Calculated properties

HISS gives Y2AlSi2 (#71) (-0.5% (001) biaxial strain) (remark: without LO-TO splitting) a top zone-centre optical mode of 411 cm⁻¹.